zincblende aluminum arsenide, Au interstitial migration, path: the lowest for long-range travel, charge +1; HSE06 (remark: not checked against measurements); activation energy for migration 0.19 eV
Ti2N (P42/mnm), Pd migration by the interstitial mechanism; RPBE on r2SCAN geometries (remark: not checked against measurements); energy barrier for migration parallel to [001] 0.53 eV; Em (3D) 2.15 eV; highest saddle-point energy along the Pd diffusion path relative to bulk Pd 4.21 eV
hexagonal molybdenum phosphide (P-6m2), vacancy-mediated Pd diffusion, substituting for Mo, as a complex with a vacant Mo site; RPBE on r2SCAN geometries (remark: not checked against measurements; a structure wasn't relaxed in its final electronic state; an upper bound; activation energies built on it missed their lab check); migration barrier within the (001) plane 3.74 eV; upper bound on the migration barrier for three-dimensional diffusion 5.02 eV; E_saddle,max (solute hops) − E_min (solute–vacancy pair) 0.81 eV
diffusion of the interstitial H along the coincidence interface of tetragonal MoSi2(110) with Ta-terminated WC-type TaN(0001), near-coincidence 4:9 cell, rotated through 0.1°, TaN layer under 2.8% and 2.5% in-plane strain; RPBE (remark: the same calculation in r2SCAN missed its lab check; an idealized interface); migration activation energy Ea,m parallel to [-111] 0.63 eV; in-plane diffusion barrier normal to [-111] 0.63 eV; minimum migration barrier over directions, relative to the bulk value 0.27 eV; migration barrier in the easiest direction minus the bulk's, plus the segregation energy -0.74 eV
hexagonal Ta2AlC (P6_3/mmc), vacancy-mediated vanadium diffusion, substituting for Al, as a complex with a vacant Al site; optB86b-vdW on r2SCAN geometries (remark: not checked against measurements; a lower resting form in this method isn't counted; activation energies built on it missed their lab check); migration barrier within the (001) plane 1.09 eV; E_saddle,max (solute hops) − E_min (solute–vacancy pair) 1.09 eV
cubic tungsten (Pm-3n), Li interstitial migration; PBEsol on r2SCAN geometries (remark: not checked against measurements; activation energies built on it missed their lab check); Em (3D) 0.27 eV
cubic trimolybdenum silicide (Pm-3n), In interstitial migration; optB86b-vdW on r2SCAN geometries (remark: not checked against measurements); Em (3D) 2.76 eV; highest saddle-point energy along the In diffusion path relative to bulk In 10.36 eV
Ta2N (P-31m), Mg migration by the interstitial mechanism; r²SCAN (remark: not checked against measurements); migration barrier within the (001) plane 1.16 eV; Em (3D) 1.20 eV; highest saddle-point energy along the Mg diffusion path relative to bulk Mg 9.37 eV
diffusion of the pair of substitutional Ti and a vacancy on Si sites along the (114)[1-10] symmetric tilt grain boundary in C11b WSi2; r²SCAN (remark: not checked against measurements); migration activation energy Ea,m parallel to [1-10] 2.42 eV; migration activation energy Ea,m parallel to [22-1] 4.46 eV; minimum migration barrier over directions, relative to the bulk value 1.17 eV; migration barrier in the easiest direction minus the bulk's, plus the segregation energy -1.74 eV
cubic niobium carbide (Fm-3m), In interstitial migration; optB86b-vdW on r2SCAN geometries (remark: not checked against measurements); Em (3D) 3.70 eV; highest saddle-point energy along the In diffusion path relative to bulk In 14.50 eV; true interstitial energy above the ground-state configuration on a host lattice site 2.09 eV; interstitial migration energy Em along a path that never takes a substitutional site 1.61 eV
Ti adatom on Si/Ti-terminated C54 TiSi2(100), simple bulk cut, cell setting with c > b > a; RPBE (remark: the same calculation in r2SCAN missed its lab check on pure metals' adatoms; a lower path may exist; may depend on the cell's size; uses lower magnetic states in which it wasn't relaxed; this ideal face wouldn't be stable in equilibrium; the path runs obliquely to this direction); barrier height for migration crosswise to [0-11] 2.01 eV; transition-state energy above the lowest-lying metastable state on the migration path across [0-11] 0.81 eV
Pd2Si (P-62m), Pt migration by the vacancy mechanism, on Pd's site, paired with a vacancy of Pd; r²SCAN (remark: not checked against measurements; activation energies built on it missed their lab check); energy barrier for migration parallel to [001] 1.07 eV; upper bound on the migration barrier for three-dimensional diffusion 1.30 eV; E_saddle,max (solute hops) − E_min (solute–vacancy pair) 1.05 eV
trigonal divanadium nitride (P-31m), vacancy-mediated Ca diffusion, substituting for V, as a complex with a vacant V site; RPBE on r2SCAN geometries (remark: not checked against measurements; activation energies built on it missed their lab check); Em (3D) 3.29 eV; E_saddle,max (solute hops) − E_min (solute–vacancy pair) 3.16 eV
cubic hafnium nitride (Fm-3m), vacancy-mediated Sn diffusion, substituting for Hf, as a complex with a vacant Hf site; r²SCAN (remark: not checked against measurements; activation energies built on it missed their lab check); Em (3D) 3.82 eV; E_saddle,max (solute hops) − E_min (solute–vacancy pair) 1.23 eV
diffusion of the pair of substitutional Cl and a vacancy on Si sites along the (103)[010] symmetric tilt grain boundary in C11b MoSi2; r²SCAN (remark: not checked against measurements); migration activation energy Ea,m parallel to [010] 2.32 eV; migration activation energy Ea,m parallel to [-301] 2.93 eV; minimum migration barrier over directions, relative to the bulk value 0.80 eV; migration barrier in the easiest direction minus the bulk's, plus the segregation energy -0.64 eV
monoclinic zirconia, Ag interstitial migration, path: the lowest for long-range travel, charge +2; r²SCAN (remark: not checked against measurements); activation energy for migration 2.68 eV